DFT results

Hf₀.₇₅Zr₀.₂₅O₂ (polar orthorhombic Pca2₁) doped with Ga on 6.25% of the cation sublattice and charge-balanced by vacancies on 1.56% of O sites, zero stress, single Hf₂₃Zr₇Ga₂O₆₃ SQS, single domain, axis 1 ∥ long axis, axis 3 ∥ P (fluorite reference)
functional: LDA
remark: not checked against measurements
second-order elastic constant C44: 78 GPa
second-order elastic constant C55: 76 GPa
second-order elastic constant C66: 115 GPa

polar orthorhombic (Pca21) HfO2 with Ce on 12.5% of the cation sites, (001) film at +2% biaxial strain, one quasi-random Hf28Ce4O64 cell, single domain, axis 1 the long one and 3 along the polarization as counted from fluorite
functional: r2SCAN
remark: not checked against measurements
second-order elastic constant C44: 83 GPa
second-order elastic constant C55: 52 GPa
second-order elastic constant C66: 92 GPa

polar orthorhombic (Pca21) Hf0.5Zr0.5O2 with Si on 6.25% of the cation sites, (111) film at -2% biaxial strain, one quasi-random Hf15Zr15Si2O64 cell, single domain, axis 1 the long one and 3 along the polarization as counted from fluorite
functional: LDA
remark: not checked against measurements
second-order elastic constant C44: 80 GPa
second-order elastic constant C55: 48 GPa
second-order elastic constant C66: 108 GPa

polar orthorhombic Hf₀.₅Zr₀.₅O₂ (space group Pca2₁), one Hf₁₆Zr₁₆O₆₄ quasi-random supercell as a single-domain (001) film, equibiaxial strain of +1%, Voigt axes set with 1 on the long axis and 3 on the polarization vector counted from the fluorite structure
functional: r2SCAN
remark: not checked against measurements
second-order elastic constant C44: 89 GPa
second-order elastic constant C55: 79 GPa
second-order elastic constant C66: 117 GPa

Hf₀.₅Zr₀.₅O₂ (polar orthorhombic Pca2₁) doped with Y on 6.25% of the cation sublattice and charge-balanced by vacancies on 1.56% of O sites, one Hf₁₅Zr₁₅Y₂O₆₃ quasi-random supercell as a single-domain (001) film, equibiaxial strain of +1%, Voigt axes set with 1 on the long axis and 3 on the polarization vector counted from the fluorite structure
functional: r2SCAN+rVV10
remark: not checked against measurements
second-order elastic constant C44: 85 GPa
second-order elastic constant C55: 75 GPa
second-order elastic constant C66: 109 GPa

ZrO₂ (polar orthorhombic Pca2₁) doped with La on 6.25% of the cation sublattice and charge-balanced by vacancies on 1.56% of O sites, one Zr₃₀La₂O₆₃ quasi-random supercell as a single-domain (001) film, equibiaxial strain of +1%, Voigt axes set with 1 on the long axis and 3 on the polarization vector counted from the fluorite structure
functional: LDA
remark: not checked against measurements
second-order elastic constant C44: 80 GPa
second-order elastic constant C55: 75 GPa
second-order elastic constant C66: 102 GPa

La,Y-codoped polar orthorhombic (Pca2_1) HfO₂ with La on 6.25% and Y on 6.25% of the cation sites and compensating vacancies on 3.12% of the O sites, zero stress, single Hf₂₈La₂Y₂O₆₂ SQS, single domain, axis 1 ∥ long axis, axis 3 ∥ P (fluorite reference)
functional: LDA
remark: not checked against measurements
second-order elastic constant C44: 60 GPa
second-order elastic constant C55: 68 GPa
second-order elastic constant C66: 88 GPa

W-substituted orthorhombic Pca2_1 Hf₀.₅Zr₀.₅O₂ (W on 6.25% of cation sites) compensated by vacancies on 3.12% of cation sites, zero stress, single Zr₁₅Hf₁₄W₂O₆₄ SQS, single domain, axis 1 ∥ long axis, axis 3 ∥ P (fluorite reference)
functional: LDA
remark: not checked against measurements
second-order elastic constant C44: 86 GPa
second-order elastic constant C55: 92 GPa
second-order elastic constant C66: 128 GPa